DFT results

| Compound | Space group | System | Functional | Remark | Result |
|---|---|---|---|---|---|
| amorphous ternary oxide containing indium and gallium in a mole ratio of 1 to 2 | - | O atom (bonded to 3 Ga; to 1 In and 3 Ga without the defect; 2.57 Å from the defect) at interstitial H (charge -1; as H on metal; nearest metals In at 1.8 Å, In at 2.0 Å, Ga at 2.7 Å, Ga at 2.9 Å and Ga at 3.0 Å) | LAK on r²SCAN geometries | such values missed their lab check; a learned potential made the glass; usually not the lowest form at this charge | ¹⁷O QCC (C_Q) 3.71 MHz |
| clean GaSb(110) slab | - | etch step *Ga + *SbH2 + HF(g) → *Ga-F + SbH3(g) (HF turning SbH2 into SbH3; once the site has reacted with 2 HF), 1.58 nm² surface cell | HSE06-D3(BJ)//r²SCAN+rVV10 | not checked against measurements; a better way to the gas may need less; the reference surface relaxed to a lower form | E_des of the gaseous product 1.21 eV |
| dissociation of adsorbed SiH2I2 into SiH2I* and I* on the Ru/Si-terminated (110) surface of CsCl-type RuSi at a F precoverage of 12.3 nm⁻² | - | surface cell area 0.97 nm² | RPBE//rev-vdW-DF2 | the surface itself rearranges; the layer rearranges into a lower form than its reference; an adsorbed state may be short-lived; it may split as it lands; the layer has a lower arrangement that the search missed; counts from the reactant's rearranged layer; the top may be too high, as its layer is in a higher form than the reactant's; may include a further rebuilding of the surface; only an estimate, as no saddle converged; further bonds break past the saddle; the reactant is unbound in this method, so this means little | activation energy (E_a) relative to the adsorbed reactant state 2.02 eV |
| Si2Cl6* → SiCl2SiCl3* + Cl* on the Si-terminated NbSi2(10-12) surface with 6.5 CH3/nm² preadsorbed | - | surface cell area 1.53 nm² | harmonic transition-state theory on r²SCAN+rVV10//rev-vdW-DF2 | the same calculation in rev-vdW-DF2 missed its lab check on clean surfaces' barriers; the surface itself rearranges; the layer rearranges into a higher form than its reference, and a lower one may exist; may include a further rebuilding of the surface; any barrier to entering the layer is left out; no saddle, and the path may rise further; may be too fast, as any rise to the separated fragments isn't counted | log10(reaction probability per collision from the gas) at 300 °C, site blocking by the layer ignored -18.5 |
| decomposition of adsorbed Ti(CH3CH(CH3)OH)(NH2) to adsorbed Ti(NH2) and CH3CH(CH3)OH species on the N/Ti-terminated (100) surface of TiN | - | - | rev-vdW-DF2 | this method puts whole depositions too far uphill | energy of reaction with all species adsorbed separately 0.30 eV |
| (-111)-oriented β-ZrF4 surface | - | ligand transfer F* + HCOOH → HCOO* + HF, which hands HCOO to a top Zr atom (originally bonded to 6 F), 1.80 nm² surface cell | r²SCAN+rVV10 | not checked against measurements | adsorption energy of the reactant in the initial state, negative when bound -1.28 eV; reaction energy before product desorption, relative to the separated reactants 0.26 eV; ΔE_rxn (separated reactants → separated products, lowest-energy surface configuration found) 0.06 eV |
| amorphous In-Ga-Zn-O (In:Ga:Zn = 5:1:3) | - | O atom (bonded to 3 In and 1 Zn; 3.36 Å from the defect) at an O vacancy holding one H (charge -1; as H on metal; the missing O was bonded to 4 In; nearest metals In at 1.7 Å, In at 1.8 Å, In at 2.2 Å, In at 2.4 Å and Zn at 3.2 Å) | DFT-r2SCAN | not checked against measurements; a learned potential made the glass; it may ionize in a larger cell; metals trap two of the electrons, and in HSE06 such forms are almost never as stable as charge +1; without the cell's charged background, about 0.2 eV higher per unit of positive charge; with the core hole its sign may differ | initial-state O 1s core-level binding energy shift relative to the O average in the defect-free film 0.02 eV; initial-state O 1s core-level shift (CLS) from the same atom's binding energy in the pristine structure -0.14 eV |
| reaction [Ti(NH3)(OH)4(H2O)] (distorted octahedral, S = 0) → [Ti(NH3)(OH)4] (trigonal bipyramidal, S = 0) in water | - | mass-balanced with liquid-phase water | LC-ωPBE-D3(BJ)/SMD//B3LYP-D4 with no outer waters | not checked against measurements | ΔG°(25 °C) -16.5 kJ/mol |
| transition state for S diffusion into Al/Ru-terminated RuAl(110) | - | S coverage 1.3 atoms/nm², between the most stable subsurface sites at depths of up to 2.15 Å and 2.15–4.3 Å | rev-vdW-DF2 | the saddle leads to a state with a displaced host atom | perpendicular height of sulfur measured from the outermost atoms of the clean surface -2.24 Å; S–Al nearest-neighbour distance 2.09 Å; S–Ru nearest-neighbour distance 2.17 Å; AIM atomic charge q_S -1.05 e |
| monoclinic ZrO2 | P2_1/c | defect pair of a Ta atom occupying a Zr lattice site and a Ga atom occupying a Zr lattice site, charge -1, spin 1/2, about C1 symmetry, nucleus: Zr with 7 O at 2.06 to 2.33 Å, 3.27 Å from the atom with the most spin | DFT-HSE06 | - | spin density integrated over the atom's Voronoi cell 0.056 electrons; s-projected spin magnetization within the atom's PAW sphere 0.003 electrons; atomic d spin population ρ_d (PAW sphere) 0.039 electrons |
| monoclinic HfO2 | P21/c | Tc on Hf's site, charge +2, spin 1/2, about C1 symmetry, nucleus: O with 1 Tc at 2.00 Å and 3 Hf at 2.22 to 2.38 Å, 2.0 Å from the atom with the most spin | DFT-HSE06 | - | ¹⁷O principal hyperfine coupling constant (smallest in magnitude) 4.81 MHz; ¹⁷O HFC principal value A_ii (second largest in magnitude) 10.2 MHz; principal component of A(¹⁷O) with the largest absolute value -21.3 MHz; core contribution to the ¹⁷O Fermi contact term 4.26 MHz |
| Ru(dmpd)2 adsorbed on Ru(10-11) | - | dmpd: 2,4-dimethylpentadienyl | RPBE//rev-vdW-DF2 | the same calculation in rev-vdW-DF2 missed its lab check | energy of adsorption (negative = exothermic) 0.68 eV |
| reaction Rh(Me-amd)(CO)2* → Rh(CO)2* + Me-amd* on Rh(111) precovered with 5.1 C2H5 per nm² | - | 1.57 nm² cell, Me-amd: N,N'-dimethylacetamidinate | rev-vdW-DF2 | this method missed its lab check on clean surfaces' barriers; any barrier to entering the layer is left out; no saddle, and the path may rise further | top of the proposed energy profile, with the gas-phase reactant as the zero of energy -0.25 eV |
| the third transition state in the aqueous cleavage of the Si-Si bond of Si(SiH3)F2-SiH3 (a cluster model of silicon) by water | - | 6 further explicit waters, in pure water, associative path; at this point: 2 H transfers | B3LYP-D4/C-PCM | - | distance between the central Si and the leaving Si 4.167 Å; absolute value of the imaginary frequency 575 1/cm |
| α-phase Al2O3(0001), bare before modification, O replaced by 2 Cl, 2.9 per nm² | - | recoil ejection of AlCl from the surface, kick along the outward normal to the group fragment of 1 Al and 1 Cl as a whole, which has 2 Al-O and 2 Al-Cl bonds to the surface and whose Al lies 1.64 Å below the highest atom, 1.37 nm² cell at 0 K | DFT-r2SCAN | - | mean length of its Al-O bonds to the surface before the kick 1.81 Å; mean length of its Al-Cl bonds to the surface before the kick 2.44 Å; Al-Cl bond distance internal to the group, pre-kick 2.13 Å; Q_Bader(group) before recoil 1.65 e; q_Bader of the kicked Al (before the kick) 2.44 e; avg. Bader charge (bonded Cl neighbors, pre-kick) -0.81 e |
| amorphous ternary oxide containing gallium and zinc in a mole ratio of 1 to 5 | - | Ga atom (bonded to 4 O; 3.57 Å from the defect) at an O vacancy holding one H (charge -1; as H on metal; the missing O was bonded to 2 Ga and 1 Zn; nearest metals Ga at 1.4 Å, Ga at 1.6 Å, Zn at 1.7 Å, Zn at 3.2 Å and Zn at 3.3 Å) | DFT-r2SCAN | not checked against measurements; a learned potential made the glass; it may ionize in a larger cell; metals trap two of the electrons, and in HSE06 such forms are almost never as stable as charge +1; without the cell's charged background, about 0.2 eV higher per unit of positive charge; with the core hole its sign may differ | initial-state Ga 1s core-level binding energy shift relative to the Ga average in the defect-free film 0.48 eV; initial-state Ga 1s core-level shift (CLS) from the same atom's binding energy in the pristine structure -0.06 eV |
| hafnon (HfSiO4) | - | defect pair of a Ti atom occupying a Hf lattice site and a La atom occupying a Hf lattice site, charge +1, spin 1, about C1 symmetry, nucleus: O with 1 Si at 1.66 Å and 2 Hf at 2.20 to 2.29 Å, 8.21 Å from the atom with the most spin | DFT-HSE06 | - | Fermi contact hyperfine coupling a_iso of ¹⁷O -27.3 MHz; electron–nuclear dipolar coupling constant T for ¹⁷O (A∥ = A_iso + 2T) -29.7 MHz; spin density integrated over the atom's Voronoi cell 0.355 electrons; s-projected spin magnetization within the atom's PAW sphere 0.009 electrons; local p-channel spin population (PAW-sphere projection) 0.307 electrons |
| amorphous In-Ga-Zn-O (In:Ga:Zn = 1:1:4) | - | O atom (bonded to 2 In and 2 Zn; 2.64 Å from the defect) at interstitial H (charge -1; as H on metal; nearest metals Zn at 1.6 Å, Zn at 1.7 Å, In at 2.9 Å, In at 2.9 Å and Zn at 3.0 Å) | HSE06 on r²SCAN geometries | such values missed their lab check; a learned potential made the glass; usually not the lowest form at this charge | ¹⁷O QCC (C_Q) -1.71 MHz |
| rhombohedral perovskite LaAlO3 | - | W in an interstitial position | DFT-HSE06 | a lower state may be missing; spin-orbit coupling matters here, and is left out; less sure for a partly filled d or f shell; r2SCAN misplaces the host's 4f levels; an unsure finite-size correction; the host's gap may be too narrow; the guest may have taken a host atom's site; this method missed its lab check | ε(5+/6+) − E_v 2.15 eV; E_c − ε(5+/6+) 3.33 eV |
| Cl on O's site in amorphous In-Ga-Zn oxide (In:Ga:Zn = 2:2:1) | - | at an O site originally bonded to Ga at 1.93 Å, In at 2.09 Å, Zn at 2.15 Å, In at 2.15 Å, Fermi level at the conduction band minimum, against ½Cl2 and ½O2 | HISS | a learned potential made the glass; not checked against measurements; one site in one model | formation energy of the defect in the +1 charge state 2.74 eV |
| amorphous ternary oxide containing indium and zinc in a mole ratio of 1 to 3 | - | In atom (bonded to 5 O; 2.98 Å from the defect) at interstitial H (charge -1; as H on metal; nearest metals Zn at 1.6 Å, Zn at 1.7 Å, In at 3.0 Å, Zn at 3.0 Å and In at 3.1 Å) | DFT-r2SCAN | such values missed their lab check, which had only other elements; a learned potential made the glass; the structure isn't a minimum in HSE06; usually not the lowest form at this charge | quadrupole coupling constant C_Q of ¹¹⁵In 216 MHz; electric-field-gradient (EFG) asymmetry η 0.22 |
| clean InN(000-1)-2×2 with In adatoms | - | reaction N2H4(g) → NH2* + NH2* (dissociative adsorption; NH2 goes to the In adatom and NH2 to the N rest atom) at an adatom and the nearest rest atom (bare In and bare N), 1.30 nm² cell | r²SCAN+rVV10 | this method missed its lab check on barriers | surface reaction barrier from the adsorbed reactant, E_act 1.24 eV; E_TS − E(separated reactants) -0.28 eV; activation energy of the reverse reaction 2.13 eV |
| NiCl2 adsorbed on Si-terminated NiSi2(111) precovered with 6.1 I per nm² | - | surface cell area 1.15 nm² | r²SCAN+rVV10//rev-vdW-DF2 | the same calculation in rev-vdW-DF2 missed its lab check on clean surfaces; a bond is so stretched that an adsorbate may be little more than its pieces; it may split as it lands | E_ads − E_ads(clean surface), positive if weaker 0.07 eV |
| hydrogen interstitial in a-SnO2 | - | q = -1, H–Sn = 1.72 Å, nearest O at 2.32 Å from H | DFT-r2SCAN | a learned potential made the glass; this method's wavenumbers just missed their lab check | highest-frequency H vibrational mode (harmonic) 1858 1/cm; QTAIM charge of H -0.32 e |